Computed values

r2SCAN on r2SCAN+rVV10 geometries run on Mo(110), with half a layer of O in threefold hollows (2×1), surface Mo atom (bonded to O and 10 Mo, and to O of the adsorbate; 1.2 Å below the adsorbate-free surface's top heavy atom; one of 2 alike) beside reacted MeSO3H (split into CH3O3S (on Mo) and H (on O)), coverage 0.89 per nm² (remark: other products may be lower) finished: Bader charge of Mo (ground state) = 0.49 e, Bader charge of Mo (with the core hole, counting its charge) = 0.05 e, range of the initial-state Mo 3d5/2 shifts over the like atoms (highest less lowest) = 0.10 eV